Calculated properties

orthorhombic La₂Mn₂O₅ (space group Pbam, No. 55) by PBEsol+DMFT => maximum dynamically screened moment of a d shell in the paramagnetic state 4.612 Bohr magnetons, instantaneous d-shell moment (maximum over sites) 4.656 Bohr magnetons
Fe2Al3 (space group P-3m1) by PBEsol+DMFT (remark: not the ground state) => maximum dynamically screened moment of a d shell in the paramagnetic state 0.815 Bohr magnetons, instantaneous d-shell moment (maximum over sites) 1.853 Bohr magnetons, quasi-particle mass in units of the bare band mass 1.984
tetragonal HfMnRhFe (space group P4/nmm, No. 129) by PBEsol+DMFT => maximum dynamically screened moment of a d shell in the paramagnetic state 3.614 Bohr magnetons, instantaneous d-shell moment (maximum over sites) 3.768 Bohr magnetons
tetragonal VNi₂Si₂ (space group I4/mmm, No. 139) by PBEsol+DMFT => maximum dynamically screened moment of a d shell in the paramagnetic state 0.733 Bohr magnetons, instantaneous d-shell moment (maximum over sites) 2.045 Bohr magnetons, quasi-particle mass in units of the bare band mass 1.635
trigonal VSn₄S₄Se₆ (space group P3m1, No. 156) by PBEsol+DMFT => maximum dynamically screened moment of a d shell in the paramagnetic state 1.430 Bohr magnetons, instantaneous d-shell moment (maximum over sites) 2.103 Bohr magnetons, quasi-particle mass in units of the bare band mass 2.591
orthorhombic RhCo₂Ni (space group Pmm2, No. 25), +0.75% biaxial strain in the (001) plane by PBEsol+DMFT => maximum dynamically screened moment of a d shell in the paramagnetic state 0.932 Bohr magnetons, instantaneous d-shell moment (maximum over sites) 1.684 Bohr magnetons, quasi-particle mass in units of the bare band mass 2.233
VRe2 (space group Fd-3m) by PBEsol+DMFT => maximum dynamically screened moment of a d shell in the paramagnetic state 0.771 Bohr magnetons, instantaneous d-shell moment (maximum over sites) 2.063 Bohr magnetons, quasi-particle mass in units of the bare band mass 1.453
orthorhombic Fe₅Zn (space group Cmmm, No. 65) by PBEsol+DMFT => maximum dynamically screened moment of a d shell in the paramagnetic state 2.122 Bohr magnetons, instantaneous d-shell moment (maximum over sites) 2.505 Bohr magnetons
BaYFe4P4 (space group P4/mmm), at 3 GPa by PBEsol+DMFT => maximum dynamically screened moment of a d shell in the paramagnetic state 0.214 Bohr magnetons, instantaneous d-shell moment (maximum over sites) 1.676 Bohr magnetons, quasi-particle mass in units of the bare band mass 1.272
CrTi3C2N2 (space group P-6m2), on the lattice of CrMo3C2N2 by PBEsol+DMFT => maximum dynamically screened moment of a d shell in the paramagnetic state 0.667 Bohr magnetons, instantaneous d-shell moment (maximum over sites) 1.972 Bohr magnetons, quasi-particle mass in units of the bare band mass 1.417
rhombohedral CdLa₂MnO₆ (space group R3, No. 146), R3 order with 71% unlike pairs by PBEsol+DMFT => maximum dynamically screened moment of a d shell in the paramagnetic state 2.968 Bohr magnetons, instantaneous d-shell moment (maximum over sites) 3.168 Bohr magnetons
CoSn4 (space group P4/nbm), +0.5% biaxial strain in the (001) plane by PBEsol+DMFT => maximum dynamically screened moment of a d shell in the paramagnetic state 0.127 Bohr magnetons, instantaneous d-shell moment (maximum over sites) 1.365 Bohr magnetons, quasi-particle mass in units of the bare band mass 1.194
tetragonal VMnPd₆ (space group P4/mmm, No. 123), at 10 GPa by PBEsol+DMFT => maximum dynamically screened moment of a d shell in the paramagnetic state 4.057 Bohr magnetons, instantaneous d-shell moment (maximum over sites) 4.140 Bohr magnetons
trigonal CsScMnI₆ (space group P312, No. 149), -3% biaxial strain in the (0001) plane by PBEsol+DMFT => maximum dynamically screened moment of a d shell in the paramagnetic state 4.833 Bohr magnetons, instantaneous d-shell moment (maximum over sites) 4.850 Bohr magnetons
tetragonal CrIr₄ (space group I4/m, No. 87) by PBEsol+DMFT => maximum dynamically screened moment of a d shell in the paramagnetic state 0.703 Bohr magnetons, instantaneous d-shell moment (maximum over sites) 2.156 Bohr magnetons, quasi-particle mass in units of the bare band mass 1.294
Fe2PtAu3Ir2 (space group Pmmm), +0.8% biaxial strain in the (010) plane by PBEsol+DMFT => maximum dynamically screened moment of a d shell in the paramagnetic state 2.786 Bohr magnetons, instantaneous d-shell moment (maximum over sites) 2.947 Bohr magnetons
orthorhombic ScRhGa (space group Pnma, No. 62) by PBEsol+DMFT => maximum dynamically screened moment of a d shell in the paramagnetic state 0.024 Bohr magnetons, instantaneous d-shell moment (maximum over sites) 1.179 Bohr magnetons, quasi-particle mass in units of the bare band mass 1.024
CoNi4Cu3 (space group P2/m), +2% biaxial strain in the (001) plane by PBEsol+DMFT => maximum dynamically screened moment of a d shell in the paramagnetic state 1.235 Bohr magnetons, instantaneous d-shell moment (maximum over sites) 1.706 Bohr magnetons, quasi-particle mass in units of the bare band mass 2.628
tetragonal PdAu₄Ag₃ (space group I4/mmm, No. 139) by PBEsol+DMFT => maximum dynamically screened moment of a d shell in the paramagnetic state 0.011 Bohr magnetons, instantaneous d-shell moment (maximum over sites) 0.585 Bohr magnetons, quasi-particle mass in units of the bare band mass 1.006
rhombohedral HfTi₂Cr₂N₅ (space group R3m, No. 160), -2.4% biaxial strain in the (10-10) plane by PBEsol+DMFT => maximum dynamically screened moment of a d shell in the paramagnetic state 2.097 Bohr magnetons, instantaneous d-shell moment (maximum over sites) 2.560 Bohr magnetons
hexagonal Ti₂PSn (space group P6₃/mmc, No. 194) by PBEsol+DMFT => maximum dynamically screened moment of a d shell in the paramagnetic state 0.170 Bohr magnetons, instantaneous d-shell moment (maximum over sites) 1.643 Bohr magnetons, quasi-particle mass in units of the bare band mass 1.175
PdCoO₂ delafossite by PBEsol+DMFT => maximum dynamically screened moment of a d shell in the paramagnetic state 0.068 Bohr magnetons, instantaneous d-shell moment (maximum over sites) 1.034 Bohr magnetons, quasi-particle mass in units of the bare band mass 1.229
rhombohedral LaCuO₃ (space group R3̄c, No. 167), -1% uniaxial strain along [11-20] by PBEsol+DMFT => maximum dynamically screened moment of a d shell in the paramagnetic state 0.111 Bohr magnetons, instantaneous d-shell moment (maximum over sites) 0.942 Bohr magnetons, quasi-particle mass in units of the bare band mass 1.325
trigonal Fe₉Al₂Si (space group P3̄m1, No. 164) by PBEsol+DMFT => maximum dynamically screened moment of a d shell in the paramagnetic state 1.461 Bohr magnetons, instantaneous d-shell moment (maximum over sites) 2.160 Bohr magnetons, quasi-particle mass in units of the bare band mass 3.573